Q: What does r2SCAN on HSE06 geometries give for a W–Ga defect pair (W_Hf–Ga_Hf) in ordered Hf₀.₅Zr₀.₅O₂ [Pc] (polar orthorhombic phase, Hf and Zr in alternate (001) planes, charge -2, spin 3/2, about C1 symmetry, nucleus: O with 1 Ga at 1.93 Å, 1 W at 2.10 Å and 1 Zr at 2.13 Å, 2.1 Å from the atom with the most spin)?
A: The e²qQ/h for ¹⁷O is 3.86 MHz and the local spin population from Voronoi analysis is 0.105 electrons.

Task: estimate the HSE06 result for Al on Zr's site next to C on O's site in monoclinic ZrO2 [P21/c] (charge +2, spin 1/2, on the O site with 3 Zr at a mean 2.09 Å, about C1 symmetry, nucleus: O with 1 Al at 1.88 Å and 3 Zr at 2.19 to 2.30 Å, 2.72 Å from the atom with the most spin) (remark: the sign means little, as η is near 1).
Answer: e²qQ/h for ¹⁷O 0.95 MHz and asymmetry parameter η 0.97